First-principles data

Calculations on monoclinic FeSb4 in C2/m with DFT-PBEsol yield a compression modulus of 80 GPa.
With DFT (r2SCAN), we obtain for orthorhombic KO5Sr2Ta in Immm a compression modulus of 106 GPa.
With DFT (r2SCAN), we obtain for tetragonal MnMo5 in P4/mmm a compression modulus of 222 GPa.
With DFT (r2SCAN), we obtain for wurtz-stannite CdGeLi2O4 a compression modulus of 83 GPa.
Calculations on orthorhombic Ba3CrO6 in Cmc21 with r2SCAN+U yield a compression modulus of 37 GPa.
With DFT (r2SCAN), we obtain for Ta3N5 in Cmcm a compression modulus of 259 GPa.
With r2SCAN+rVV10, we obtain for rhombohedral PdSe6Ti3 in R-3 a compression modulus of 65 GPa.
Calculations on tetragonal tristrontium aluminate (Sr3Al2O6) in I4/mmm with r2SCAN+rVV10 yield a compression modulus of 138 GPa.
Calculations on orthorhombic Al2Sr3Zn3 in Cmcm with DFT (r2SCAN) yield a compression modulus of 36 GPa.
With DFT (r2SCAN), we obtain for tetragonal CuNiZr4 in I422 a compression modulus of 118 GPa.
Calculations on cubic AcFeO3 in Pm-3m with r2SCAN+U yield a compression modulus of 184 GPa.
With r2SCAN+rVV10, we obtain for monoclinic BrInTe in P21/c a compression modulus of 18 GPa.
Calculations on orthorhombic Hg3In4S in Cmmm with r2SCAN+rVV10 yield a compression modulus of 41 GPa.
With r2SCAN+rVV10, we obtain for monoclinic PbS3 in P21/m a compression modulus of 21 GPa.
Calculations on monoclinic HgSe2Te in C2/m with r2SCAN+rVV10 yield a compression modulus of 34 GPa.
With DFT (r2SCAN), we obtain for LaAl4 in I4/mmm a compression modulus of 73 GPa.